Calculated properties

Crystal	Case	Method	Result
w-AlN	Li on the Al site adjacent to Sc on the Al site	HSE06	charge-state transition level (1+/0) referenced to the VBM 0.44 eV; charge-state transition level (1+/0) under the CBM 5.16 eV; charge-state transition level (0/1-) referenced to the VBM 1.12 eV; charge-state transition level (0/1-) under the CBM 4.48 eV; charge-state transition level (1-/2-) referenced to the VBM 1.76 eV; charge-state transition level (1-/2-) under the CBM 3.84 eV
sapphire (Al<sub>2</sub>O<sub>3</sub>)	Si on the Al site adjacent to Zr on the Al site	HSE06	charge-state transition level (2+/0) referenced to the VBM 5.40 eV; charge-state transition level (2+/0) under the CBM 2.70 eV; charge-state transition level (0/2-) referenced to the VBM 7.37 eV; charge-state transition level (0/2-) under the CBM 0.73 eV